Nb3W2Mo2 in R-3m | DFT (PBEsol) | lowest optical phonon at the zone centre (negative if imaginary): 138.0 cm⁻¹
RbKZnSe in F-43m | r2SCAN meta-GGA | lowest optical phonon at the zone centre (negative if imaginary): 54.99 cm⁻¹
CaRuC in P4/nmm | PET-OMat-S (machine-learned potential) | lowest optical phonon at the zone centre (negative if imaginary): 78.91 cm⁻¹
SrRu2Sn2 in I4/mmm | DFT-LDA | lowest optical phonon at the zone centre (negative if imaginary): 57.72 cm⁻¹
CuPtNiGa in P4/nmm | DFT (PBEsol) | lowest optical phonon at the zone centre (negative if imaginary): 85.19 cm⁻¹
CsRbBrI in P4/mmm, -3% uniaxial strain along [100] | optB88-vdW | lowest optical phonon at the zone centre (negative if imaginary): 26.32 cm⁻¹
Ni3In in I4/mmm | DFT (PBEsol) | lowest optical phonon at the zone centre (negative if imaginary): 150.6 cm⁻¹
CrV2NbN4 in C2/m | MACE-MPA-0 (machine-learned potential) | lowest optical phonon at the zone centre (negative if imaginary): -51.53 cm⁻¹